Calculated properties

Task: estimate the r2SCAN+rVV10 result for 4H-SiC(000-1), with one H on each top C atom, after adsorbing 6.1 O per nm² (0.98 nm² cell) (remark: a rebuilt layer, which a real surface needn't reach; from a provisional projection; on the hexagonally stacked one of this polytype's two terraces; this coverage is unstable against its neighbours, or a lower structure was missed).
Answer: mean ICOHP of the intact back bonds to C before the modification (surface Si bonded to 1 O of the added atoms) -7.16 eV and mean ICOHP of the intact back bonds to C after the modification (surface Si bonded to 1 O of the added atoms) -7.45 eV